Sc2HfIr3 in Cmmm, #65 | r2SCAN meta-GGA | ⟨V_Bader⟩(Sc) 9.5 Å3 | ⟨V_Bader⟩(Hf) 12.1 Å3 | ⟨V_Bader⟩(Ir) 23.4 Å3
La2Ir in Cmc21, #36 | r2SCAN meta-GGA | ⟨V_Bader⟩(La) 26.8 Å3 | ⟨V_Bader⟩(Ir) 34.3 Å3